First-principles data

DFT-r2SCAN gives the (1 3 0) surface of AlZr₆N₄ (space group Cmcm) a surface energy per unit area of 1.59 J/m².
DFT-r2SCAN gives the (2 1 1) surface of Bi₂Ti₂O₇ (space group Fd3̄m) (remark: perhaps lowered by a distortion) a surface energy per unit area of 0.76 J/m².
DFT-r2SCAN predicts that the (1 1 3) surface of TbNi₂Sb₂ (space group P4/nmm) (no spin) has a surface energy per unit area of 0.92 J/m².
DFT-r2SCAN predicts that the (022̄1) surface of Fe₃GaN (space group R3̄m) has a surface energy per unit area of 1.50 J/m².
DFT-PBEsol gives the (101̄1) surface of BaPb3-type YAl₃ a surface energy per unit area of 1.35 J/m².
DFT-r2SCAN gives the (011̄1) surface of Sr₃CaMg₈(PO₄)₈ (space group P3̄) a surface energy per unit area of 0.75 J/m².
DFT-r2SCAN predicts that the (1 0 1) surface of mullite-type YMn₂O₅ has a surface energy per unit area of 1.55 J/m².
DFT-r2SCAN predicts that the (0001) surface of HfNi₆Si₄ (space group R3̄m) has a surface energy per unit area of 1.98 J/m².